Calculated properties

* zirconium [P6_3/mmc], F bound to a monovacancy, F coordinated by 5 Zr: RPBE on rescaled r2SCAN geometries (remark: not checked against measurements) binding energy of interstitial F to the vacancy (positive if they attract, without zero-point energy) 0.60 eV, binding energy of interstitial F to the vacancy (positive if they attract, with zero-point energy from r2SCAN) 0.60 eV